DFT results

Hf4CoZn (space group P4/mmm) / DFT-r2SCAN / net magnetization: 0.1 Bohr magnetons per atom
chalcopyrite zinc tin arsenide, point defect Fe_Sn, 1/10 substitution / optB88-vdW / total spin moment m_s of the cell: 4.002 μB / largest on-site spin moment: 3.041 μB
AgAu5, thin film exposing the (10-10) face, ~9 Å slab cut parallel to {11-20} of the hexagonal parent structure, with Mg occupying the outermost Au sites / optPBE-vdW (remark: doubtful) / density of states within about 0.2 eV of the Fermi energy: 0.380 states/eV per atom
ZrScSi (space group P-62m), point defect Va_Zr^{0}, periodic cell with 27 atoms / r²SCAN+SOC / density of states within about 0.4 eV of the Fermi energy: 0.888 states/eV per atom
Zr2Er2O7 (space group C2/m) / TASK / largest on-site spin moment: 2.888 μB
SnRhIrLaP (space group P4/nmm), (100) facet, d_slab = 8.2 Å / DFT-HSE06 (remark: doubtful: it includes the strain energy of another functional's geometry) / surface formation energy: 1.1 J m-2
Mg6S5Se (space group C2/m), (010) facet, d_slab = 11.1 Å / SevenNet-0+D3(BJ) (machine-learned potential) / surface formation energy: 1.3 J m-2
FeRh2Al8 (space group Immm), (001) surface, 16.0 Å film / DFT-PBEsol (remark: not the ground state) / surface formation energy: 1.8 J m-2